Simulation summary

grain-boundary Ag in bcc W, S3 (111)[1-10] symmetric tilt boundary, one solute atom per 0.70 nm² by RPBE (remark: only its sign in r2SCAN was checked against measurements) => Rice-Wang change in the work of separation per solute atom (negative if embrittling) (solute left where the cleavage finds it) -1.35 eV
C-segregated Ru(0001)/TiN(001) coincidence interface, one solute atom per 1.01 nm², matched at 16:11 surface cells, rotated by 4.3°, TiN strained by 3.1% and -0.2% by RPBE (remark: the same calculation in r2SCAN missed its lab check; an idealized interface, with no sites tried inside the TiN) => Rice-Wang change in the work of separation per solute atom (negative if embrittling) (solute on the Ru fracture surface) -0.59 eV
Si→Sb substitution at the coincident-site-lattice interface of C54 TiSi2(001) and TiN(111) with Ti termination, one solute atom per 1.38 nm², matched at 7:19 surface cells, rotated by 4.2°, TiN strained by -3.1% and -3.6%, with a the shortest axis and c the longest by r2SCAN (remark: this method missed its lab check; an idealized interface, with no sites tried inside the TiN; may not be fully relaxed; the host has moments that may be an artifact; the interface was relaxed in a higher electronic state; the conductor would break within itself first) => Rice-Wang change in the work of separation per solute atom (negative if embrittling) (solute on the TiSi2 fracture surface) -1.06 eV, change in the work of separation per area (solute on the TiSi2 fracture surface) -0.12 J/m²
P at the Σ13 (510) symmetric tilt grain boundary about [001] in fcc Cu, one solute atom per 0.98 nm² by PBEsol (remark: only its sign in r2SCAN was checked against measurements) => Rice-Wang change in the work of separation per solute atom (negative if embrittling) (solute left where the cleavage finds it) -0.67 eV